## CuCl2, two-dimensional structure
PBEsol+U results
remark: doubtful: it relaxed to a cell whose proportions differ from the given one's by over 8%
highest spin moment of any atom: 0.559 μB